First-principles data

According to DFT (r2SCAN), yttrium at the gallium position (Y_Ga) in AsGa (charge state 0) (remark: such values missed their lab check; one k-point can split like atoms by about 0.3 eV) has an As 3d ΔBE (initial state, defective minus perfect crystal, 4-atom average at 2.7 Å from the defect center) of -0.51 eV and an As 3d ΔBE (initial state, defective minus perfect crystal, 4-atom average at 4.7 Å from the defect center) of 0.03 eV.

At the DFT (r2SCAN) level, an arsenic-on-indium antisite (As_In) in CuAu-I ordered As₂GaIn (space group P-4m2) (ordered model with indium and gallium on alternate (001) planes (actual alloy mostly disordered), defect charge +2) (remark: such values missed their lab check; one k-point can split like atoms by about 0.3 eV) shows an initial-state As 3d core-level binding energy shift relative to the pristine crystal for an atom 0.0 Å from the defect center of 2.64 eV and an As 3d ΔBE (initial state, defective minus perfect crystal, 4-atom average at 2.5 Å from the defect center) of 1.22 eV.